DFT results

When NaMgBO3 (C2/m) is calculated with r2SCAN meta-GGA, the enthalpy of formation is -2.6 eV/atom.
We ran r2SCAN meta-GGA on KCaMn2O5 (P4/mmm) and found that its D_calc is 4.20 g/cm³ and its cohesive energy is 4.92 eV/atom.
When lithium manganese dioxide (LiMnO2) (Cm) is calculated with r2SCAN+U+rVV10, the calculated smallest direct gap is 1.65 eV.
When LaAgAu (Imm2) is calculated with r2SCAN meta-GGA, the average volume per atom is 24 A^3/atom.
We ran r2SCAN meta-GGA on a (110)-oriented surface of indium monoantimonide-I and found that its ionization potential is 4.7 eV. When it is measured, the ionisation energy is 4.77 eV (single crystal, (110) face, photoelectric threshold).
We ran r2SCAN+rVV10 on CsNaTiS3 (Cmcm) (remark: the crystal is unstable) and found that its −ΔE_rxn for O2 uptake is 5.44 eV per molecule.
We ran r2SCAN+U on BeMn2O4 (Pnma) and found that its D_calc is 4.54 g/cm³.
We ran r2SCAN+rVV10 on LiBi2SbO6 (R3) and found that its calculated E_gap is 3.5 eV.